Computed values

Au₂SiSe₃ (Cc) by PBEsol (remark: doubtful) → relative permittivity ε_r (electronic contribution, averaged over directions) 12.72, orientationally averaged refractive index in the long-wavelength limit 3.567
ZnBeSeTe (Pmm2), -3% (010) biaxial strain, out-of-plane dimension fixed by PBEsol (remark: doubtful) → relative permittivity ε_r (electronic contribution, averaged over directions) 7.692, orientationally averaged refractive index in the long-wavelength limit 2.773
Zn₃Pb₂MgTe₆ (Pmm2) by PBEsol (remark: doubtful) → relative permittivity ε_r (electronic contribution, averaged over directions) 9.442, orientationally averaged refractive index in the long-wavelength limit 3.073
AuAlS2 (R3m) by PBEsol (remark: doubtful) → relative permittivity ε_r (electronic contribution, averaged over directions) 10.52, orientationally averaged refractive index in the long-wavelength limit 3.243
zinc-blende AlAs (F-43m) by PBEsol → relative permittivity ε_r (electronic contribution, averaged over directions) 9.547, orientationally averaged refractive index in the long-wavelength limit 3.090, double refraction (n_e − n_o) 0.000; vs observed: electronic permittivity 8.16 (sphalerite, extrapolated to high frequency), refractive index 2.97 (300 K)
PdSnF6 (R-3m) by N12 (remark: doubtful) → relative permittivity ε_r (electronic contribution, averaged over directions) 4.509, orientationally averaged refractive index in the long-wavelength limit 2.123
Cu₂PbO₂ (I4₁/amd) by PBEsol (remark: doubtful) → relative permittivity ε_r (electronic contribution, averaged over directions) 10.01, orientationally averaged refractive index in the long-wavelength limit 3.164
Li₂SiWO₆ (R3̄), ordered R3̄ structure with 100% unlike-atom pairs by PBEsol → relative permittivity ε_r (electronic contribution, averaged over directions) 4.134, orientationally averaged refractive index in the long-wavelength limit 2.033, double refraction (n_e − n_o) -0.322
caesium silver bismuth bromide double perovskite, (001) plane strained biaxially by +1.2% by PBEsol → relative permittivity ε_r (electronic contribution, averaged over directions) 5.387, orientationally averaged refractive index in the long-wavelength limit 2.321, double refraction (n_e − n_o) 0.040
InAlO3 (R3c) by LDA → relative permittivity ε_r (electronic contribution, averaged over directions) 4.175, orientationally averaged refractive index in the long-wavelength limit 2.043, double refraction (n_e − n_o) -0.065
PbSr₂S₃ (Immm) by PBEsol → relative permittivity ε_r (electronic contribution, averaged over directions) 7.029, orientationally averaged refractive index in the long-wavelength limit 2.651
Al₄P₃Bi (I4̄2m) by PBEsol (remark: doubtful) → relative permittivity ε_r (electronic contribution, averaged over directions) 10.39, orientationally averaged refractive index in the long-wavelength limit 3.223
Rb2SnSb2 (Ibam) by PBEsol (remark: doubtful) → relative permittivity ε_r (electronic contribution, averaged over directions) 8.327, orientationally averaged refractive index in the long-wavelength limit 2.886
Bi₃CdMg₃Cs (Pmm2) by EV93 (remark: doubtful) → relative permittivity ε_r (electronic contribution, averaged over directions) 12.10, orientationally averaged refractive index in the long-wavelength limit 3.478
CdZn3Se2Te2 (Pmm2) by PBEsol (remark: doubtful) → relative permittivity ε_r (electronic contribution, averaged over directions) 8.938, orientationally averaged refractive index in the long-wavelength limit 2.990
GaK₃P₂ (C2/c) by PBEsol → relative permittivity ε_r (electronic contribution, averaged over directions) 4.431, orientationally averaged refractive index in the long-wavelength limit 2.105
In₂MgSe₂Te₂ (C2) by PBEsol (remark: doubtful) → relative permittivity ε_r (electronic contribution, averaged over directions) 8.301, orientationally averaged refractive index in the long-wavelength limit 2.881
Ga₂Si₂S₅O (Cm) by PBEsol (remark: doubtful) → relative permittivity ε_r (electronic contribution, averaged over directions) 7.912, orientationally averaged refractive index in the long-wavelength limit 2.813
Bi₃Mg₄Rb (P4/mmm) by r2SCAN+D4 (remark: doubtful) → relative permittivity ε_r (electronic contribution, averaged over directions) 9.331, orientationally averaged refractive index in the long-wavelength limit 3.055
Cs2PdO2 (Immm) by PBEsol (remark: doubtful) → relative permittivity ε_r (electronic contribution, averaged over directions) 5.630, orientationally averaged refractive index in the long-wavelength limit 2.373
CaRbSbI₆ (P312) by AK13 → relative permittivity ε_r (electronic contribution, averaged over directions) 3.326, orientationally averaged refractive index in the long-wavelength limit 1.824, double refraction (n_e − n_o) -0.164
Zn₃MgSe₃Te (P3m1) by HLE16 → relative permittivity ε_r (electronic contribution, averaged over directions) 4.998, orientationally averaged refractive index in the long-wavelength limit 2.236
Zn4SSe2Te (Pmm2), at 1 GPa by PBEsol (remark: doubtful: the k-mesh, or the interpolation on it, may be too coarse) → relative permittivity ε_r (electronic contribution, averaged over directions) 7.664
dizinc pyrophosphate (P2₁/c) by r2SCAN+D3(BJ)-ATM → relative permittivity ε_r (electronic contribution, averaged over directions) 2.987, orientationally averaged refractive index in the long-wavelength limit 1.728